First-principles data

gaseous CuCp(OH), name: (cyclopentadienyl)(hydroxo)copper
functional: ωB97M-V//ωB97X-D3(BJ)
proportion of C 2p character in the extra electron's orbital at the rearranged anion geometry: 65 %
proportion of Cu 3d character in the extra electron's orbital at the rearranged anion geometry: 31 %
excess-electron orbital RMS radius, rearranged anion: 1.9 Å

gaseous PdCp(allyl), name: (allyl)(cyclopentadienyl)palladium
functional: ωB97M-V//ωB97X-D3(BJ)
proportion of C 2p character in the extra electron's orbital at the rearranged anion geometry: 64 %
proportion of Pd 4d character in the extra electron's orbital at the rearranged anion geometry: 33 %
excess-electron orbital RMS radius, rearranged anion: 2.4 Å